DFT results

Crystal  Method  Remark  lg(k_fwd/s⁻¹) at 200 °C  lg(k_fwd/s⁻¹) at 300 °C  lg(k_fwd/s⁻¹) at 400 °C  log10 of the reverse rate coefficient in s⁻¹ per surface site at 300 °C, for unit coverages of the reacting species
*CH2CHCH(CH2)O → *CH2CHCHCH2 + *O over Ir(111)  harmonic transition-state theory on RPBE//rev-vdW-DF2  -  1.8  3.8  5.2  -0.1
surface decomposition of Rh(CH2CHCHCH)* to Rh* + CH2CHCHCH* over Rh(111)  harmonic transition-state theory on optB88-vdW//rev-vdW-DF2  the same calculation in rev-vdW-DF2 missed its lab check on barriers  7.3  8.3  9.0  10.3
the reaction CH2C(O)CHCC* → CCCHCO* + CH2* on Ru(10-11)  harmonic transition-state theory on optB88-vdW//rev-vdW-DF2  the same calculation in rev-vdW-DF2 missed its lab check on barriers  2.9  4.7  6.0  4.9
*CHNH2 → *CHNH + *H over Mo(321)  harmonic transition-state theory on optB88-vdW//rev-vdW-DF2  the same calculation in rev-vdW-DF2 missed its lab check on barriers  5.5  6.8  7.7  -3.5